{"formula": "TaNiRhPd", "sg": "Pmmm", "xc": "DFT-r2SCAN", "absolute value of the nuclear quadrupole coupling constant of palladium [MHz]": 103, "highest pure quadrupole resonance frequency of palladium [MHz]": 27.4}
{"formula": "ScNi2Cu4", "sg": "I4/mmm", "xc": "DFT-r2SCAN", "E_form [eV per atom]": -0.13}
{"formula": "La3MgGa2", "sg": "P-3m1", "xc": "DFT-r2SCAN", "width of the photon-energy range with hyperbolic dispersion [eV]": 0.00, "⟨ε2^inter⟩ (800–2500 nm)": 36}
{"formula": "Ba2GaPuS5", "sg": "Cmc21", "xc": "r2SCAN+rVV10", "E_form [eV per atom]": -1.96}
{"formula": "CrPS", "sg": "P213", "xc": "DFT-r2SCAN", "TC [K]": 573, "magnetic ordering temperature in the mean-field approximation [K]": 730, "Curie-Weiss temperature θCW [K]": 730, "spin-wave bandwidth [meV]": 173, "spin wave stiffness D [meV Å²]": 358, "micromagnetic exchange stiffness [pJ/m]": 8.8}
{"formula": "Ba4PtAg2", "sg": "C2/m", "xc": "DFT-r2SCAN", "interband ε2 at 3 eV": 3.8, "interband ε2 at 5 eV": 3.2}
{"formula": "NiB2O4", "sg": "I-42d", "xc": "r2SCAN+U", "fully spin-polarised energy range at the top of the valence band [eV]": 0.22, "opposite-spin CBM relative to the overall CBM [eV]": 0.17}
{"formula": "AgGe2BO6", "sg": "C2/c", "xc": "DFT-r2SCAN", "single-crystal elastic constant C44 [GPa]": 40.8, "single-crystal elastic constant C55 [GPa]": 44.3, "single-crystal elastic constant C66 [GPa]": 49.2, "single-crystal elastic constant C15 [GPa]": 6.4, "single-crystal elastic constant C25 [GPa]": -22.9, "single-crystal elastic constant C35 [GPa]": -19.5}